DFT results

| Compound | System | Method | Remark | Quadrupole coupling eQVzz/h of ²⁷Al [MHz] | Field-gradient asymmetry η | Net spin on the atom (in its Voronoi cell) [electrons] | Net s spin on the atom (in its PAW sphere) [electrons] | Net p spin on the atom (in its PAW sphere) [electrons] | Net d spin on the atom (in its PAW sphere) [electrons] |
|---|---|---|---|---|---|---|---|---|---|
| aluminum nitride | point defect Hf_{Al}, charge -1, spin 1, about Cs symmetry, nucleus: Al with 4 N at 1.87 to 1.91 Å, 3.35 Å from the atom with the most spin | HSE06 hybrid DFT | the ground state is unsure | -3.10 | 0.86 | 0.011 | 0.004 | 0.004 | 0.001 |